[dielectric-dependent r2SCAN hybrid on r2SCAN geometries] cubic elemental silicon in Fd-3m, interstitial N at the perfect screw dislocation, Burgers vector 1/2⟨110⟩, line along ⟨110⟩, core structure: glide set, reconstructed with a double period, one defect per 15.4 Å of line (remark: the same calculation in r2SCAN missed its lab check): defect–dislocation binding energy for q = 0, positive for attraction = 1.98 eV